DFT results

Within r²SCAN, CrK₂O₄(100) surface (space group Pnma) (outermost layer K, subsurface 3 O, Cr and KO) is found to have a calculated band gap at the surface of 2.68 eV.
C₁₄H₁₆Ag₂F₆N₆O₈S₂(001) surface (space group C2/m) (outermost layer O, subsurface 2 H) was studied in r2SCAN+rVV10, where its calculated band gap at the surface equals 1.72 eV.
Within r²SCAN, cubic ZrMgF₆(100) surface (outermost layer a half-occupied layer of F, subsurface MgZrF₄) is found to have a calculated band gap at the surface of 7.34 eV.
K₆Si₂OS₆(11-1) surface (space group P2₁/c) (outermost layer a half-occupied layer of K, subsurface K, a half-occupied layer of K and S) was studied in r2SCAN+rVV10, where its calculated band gap at the surface equals 2.90 eV.